Calculated properties

Q: What does r2SCAN (on a learned potential's structures, which DFT didn't relax again where its forces were small, with any size correction from that potential's own relaxations) give for Mg3(BO3)2 in Pnnm?
A: The diffusion barrier of interstitial copper along the most favourable path is 1.265 eV.

Task: estimate the r2SCAN+U result for NbCoLaCaO6 in Pc.
Answer: maximum local magnetic moment 2.62 Bohr magnetons, saturation magnetic polarisation J_s 0.00 T and energetic preference for ferromagnetism over the lowest-lying alternative ordering -6 meV per magnetic atom

Q: What does r2SCAN+rVV10 give for MoCd3Hg8Te12(001) surface in P1?
A: The surface energy γ is 0.28 J m⁻².

Q: What does r2SCAN with the RPA's correction give for the neutral point defect v_Pt in SnInPt6 in Fm-3m?
A: The V_Pt formation energy (RPA-corrected) is 1.31 eV.

Task: estimate the r2SCAN+rVV10 result for chalcopyrite CdGeAs2(110) surface in I-42d.
Answer: valence band maximum below the vacuum level 5.25 eV

Task: estimate the HSE06 hybrid DFT result for Ga2Sr3O6 in I4/mmm.
Answer: calculated band-gap energy 2.89 eV

Q: What does DFT (PBEsol) give for ordered W0.875Mo0.125(11-20) surface in R-3m?
A: The surface energy γ is 3.51 J m⁻².

Task: estimate the HSEsol result for ordered Cd0.5Zn0.5Te0.75Se0.25 in C2.
Answer: calculated band-gap energy 1.69 eV